r2SCAN+rVV10 run on vacuum-separated ZrO2 (-101) slab containing 8 cation layers and constructed from the monoclinic structure (space group P21/c), NH-for-O exchange at a coverage of 1 per 35 Å² on each surface (remark: not checked against measurements) finished: surface stress component parallel to the 5.23 Å lattice vector (positive = tensile) = -1.88 N/m, τ⊥ (surface stress normal to the 5.23 Å cell edge, tension positive) = 4.20 N/m, surface shear stress magnitude along the 5.23 Å cell vector = 0.01 N/m